At the r2SCAN+rVV10 level, the etch step (*O)3Si(OH) + HF(g) + H2O(g) → (*O)3SiF + H2O(g) + H2O(g) (HF replacing OH, with H2O as the proton's relay) on a-SiO2 with a free-OH surface coverage of 1.4 groups/nm² (Si center with Si-O distances of 1.62, 1.64, 1.64 and 1.66 Å before reaction, 1.62 Å bond cleaved, 1.45 nm² simulation cell) (remark: one patch of a glass that a learned potential made; one site of one small amorphous model; the surface is metastable, as it has a lower form) shows a vacuum-aligned HOMO level of the starting slab of -8.00 eV and an energy of the lowest unoccupied state of the initial slab, referenced to vacuum of -2.21 eV.
At the hybrid DFT (HSE06) level, P on O's site in wurtzite BeO [P63mc] (neutral, 1 unpaired electron) (remark: its small supercell probably lowers the symmetry; from a small supercell, whose images affect the defect strongly) shows a separation between phosphorus and its 4th closest neighboring beryllium atom of 2.01 Å and a spring constant along the line from phosphorus to the 4th closest beryllium atom of 7.0 eV/Å².